{"formula": "beta-Si₃N₄ (0001) with 6.0 OH and 6.0 NH groups per nm²", "case": "reaction O-H* + Ru(EtCp)2 → O-Ru(EtCp)* + EtCpH (Ru(EtCp)2 = bis(ethylcyclopentadienyl)ruthenium) at a full inhibitor layer of bis(dimethylamino)dimethylsilane (bound by SiMe2(NMe2)2 + H* → SiC4H12N* + C2H7N; 2.0 per nm²), less one molecule per cell,, 1.50 nm² cell, gas at 10 Pa", "xc": "transition-state theory on optB88-vdW//r2SCAN+rVV10", "remark": "not checked against measurements; the slab has a lower form; with estimated vibrations", "Ea for desorption of the gaseous product (Arrhenius, 250 °C) [eV]": 1.46, "log10 of the rate coefficient for desorption of the gaseous product in s⁻¹ at 250 °C": 5.6}
{"formula": "amorphous SiO₂ with a methylated surface, used as a model of SiOCH, having 2.8 Si-CH₃ and 1.4 OH per square nanometer", "case": "reaction O-H* + Ru(EtCp)(NC4H4) → O-Ru(EtCp)* + pyrrole (Ru(EtCp)(NC4H4) = (ethylcyclopentadienyl)(pyrrolyl)ruthenium) at a full inhibitor layer of bis(dimethylamino)dimethylsilane (bound by SiMe2(NMe2)2 + H* → SiC4H12N* + C2H7N; 0.7 per nm²), 1.45 nm² cell, gas at 10 Pa", "xc": "transition-state theory on r2SCAN+rVV10", "remark": "not checked against measurements; one patch of a glass that a learned potential made; the slab may have a lower form; with estimated vibrations", "Ea for desorption of the gaseous product (Arrhenius, 250 °C) [eV]": 0.72, "log10 of the prefactor of desorption of the gaseous product in s⁻¹ at 250 °C": 17.4, "log10 of the rate coefficient for desorption of the gaseous product in s⁻¹ at 250 °C": 10.5}